* a free-standing (111) film of 5 cation layers cut from cubic P-43m HfO2, with 1 HF taken up on each face per 44 Å² cell: LDA on r2SCAN+rVV10 geometries (remark: not checked against measurements; the film left that phase as it relaxed, and what it became depends on the search; the bare film was held to its symmetry) total-energy change on adsorption per HF added to the pristine slab (negative if stabilizing) -2.653 eV
* isolated slab with 8 metal-atom layers built from bulk ferroelectric Pca21 ZrO₂ in the (011) orientation, polar axis c, with 2 × (O replaced by 2 F) on each face per 38 Å² cell: PBEsol on r2SCAN+rVV10 geometries (remark: not checked against measurements; includes the effect of the field from its faces' net charge; it may have no barrier to the lower form; rough, as the bare film leaves this phase; only metastable) E(products) − E(reactants) per O replaced by 2 F when the clean slab reacts with HF and liberates H₂O -1.741 eV
* isolated slab with 6 metal-atom layers built from bulk ferroelectric Pca21 Hf₀.₅Zr₀.₅O₂ in the (001) orientation, polar axis c, Hf and Zr in alternate planes, at -3% biaxial strain, with 1 × (OH⁻ added on the positive face and H⁺ added on the negative face) per 25 Å² cell: LDA on r2SCAN+rVV10 geometries (remark: not checked against measurements; rough, as the bare film leaves this phase) ΔE per surface charge pair added by H₂O uptake, vs. the bare slab (negative if favorable) -1.380 eV